DFT results

monoclinic V3Mn3O8 in C2/m, monoclinic, (001) facet; RPBE; adsorption energy of atomic hydrogen at the GGA-RPBE level: -0.44 eV; RPBE adsorption energy of OH: -1.05 eV; RPBE adsorption energy of H relative to that of OH: 0.61 eV
Tm8C3S6 in P-31m, (2-1-12) surface, against: TiO2; r2SCAN (remark: 4f levels left out); IE (semilocal DFT): 4.19 eV; E_vac − E_CBM (semilocal DFT): 3.74 eV
monoclinic PbSrSiO5 in C2/c, monoclinic; r2SCAN; E_f: -2.38 eV atom⁻¹
trigonal Be2CaP2 in P-3m1, trigonal; r2SCAN; theoretical min. direct gap: 1.74 eV
LaAl2N3 in Cmc21; PBEsol; theoretical electronic band gap: 1.74 eV
KMoO3F in P21/m; r2SCAN; magnetic moment per atom: 0.00 Bohr magnetons per atom
orthorhombic Al7ZnRu5 in Cmmm, orthorhombic, (010) facet; r2SCAN; workfunction: 3.02 eV
rhombohedral HfBe4N4 in R3m, rhombohedral; r2SCAN; magnetic moment per atom: 0.00 Bohr magnetons per atom
tetragonal Pt5Ir3P3 in I41md, tetragonal; PBEsol; magnetic moment per atom: 0.00 Bohr magnetons per atom
trigonal tin disulfide in P-31c, trigonal; r2SCAN+rVV10; interlayer sliding barrier: 0.26 meV/Å²; sliding barrier ΔE_slide (larger value if there are two inequivalent gaps): 0.26 meV/Å²
K2HfTe3 in C2/m; the study of doping limits (r2SCAN+rVV10, against HSE06's band edges); p-type Fermi level limit above E_v: 0.14 eV; n-type doping limit below the conduction band minimum: 0.10 eV
triclinic MoSb2Te in P-1, triclinic, (101) facet; r2SCAN; workfunction: 4.39 eV
monoclinic TaLa2LiO6 in P21/c, monoclinic; HSE06; theoretical min. direct gap: 5.67 eV; D_calc: 7.19 g/cm^3; decomposition energy (negative if stable): 9 meV per atom
Hf5Zr15O37S in P1; r2SCANh; theoretical min. direct gap: 1.78 eV; D_calc: 6.86 g/cm^3; decomposition energy (negative if stable): 89 meV per atom
ThHf2O6 in C2/c; HSE06; magnetic moment per atom: 0.00 Bohr magnetons per atom
rhombohedral SnTl2B6O12 in R-3, rhombohedral; r2SCAN; magnetic moment per atom: 0.00 Bohr magnetons per atom
hexagonal Al3BC in P63/mmc, hexagonal; r2SCAN; B_0: 153 GPa
tetragonal Cd4Te3S in I-42m, tetragonal; r2SCAN; E_f: -0.61 eV atom⁻¹
tetragonal Ac2BaTe4 in I-42d, tetragonal; r2SCAN+rVV10; magnetic moment per atom: 0.00 Bohr magnetons per atom
tetragonal KSi2P3 in P-4m2, tetragonal; r2SCAN; D_calc: 2.45 g/cm^3; crystal binding energy relative to isolated atoms: 3.69 eV atom⁻¹; total DOS at the Fermi energy: 0.144 per eV per atom
Ho2SiO5 in P21/c; r2SCAN (remark: 4f moments left out); magnetic moment per atom: 0.00 Bohr magnetons per atom
rhombohedral Pt7Ti6Ge3As4 in R3, rhombohedral, compare: mixture; PBEsol; PBEsol equilibrium volume: 18.05 Å³ per atom; formation energy calculated with the PBEsol functional: -0.776 eV atom⁻¹
VFe7Co4 in Immm; r2SCAN; E_f: -0.16 eV atom⁻¹
YB3O6 in C2/c; r2SCAN; B_0: 92 GPa